Simulation summary

PET-OMat-S (machine-learned potential) run on Ca2Pt4CuGe3 (space group P-4m2), neutral Pt vacancy (site 3 of 3), 30-atom cell, from the pure elements finished: formation energy = 1.37 eV
optB88-vdW run on Ge2O3, neutral Ge vacancy (3-fold site) in a sheet, 30-atom cell, Ge-rich finished: formation energy = 3.50 eV
HSE06 run on Ca3 Cu2 P4 Zn2 (space group P-3m1), neutral vacant phosphorus site (Va_P) (3-fold site), 33 atoms per supercell, pure elements as reference (remark: doubtful: it includes the strain energy of another functional's geometry) finished: formation energy = 4.46 eV
HSE06 run on Ca2 Pt3 Si4 Ta1 (space group P-4m2), neutral vacant silicon site (Va_Si) (site 1 of 3), 40 atoms per supercell, pure elements as reference (remark: doubtful: it includes the strain energy of another functional's geometry) finished: formation energy = 1.31 eV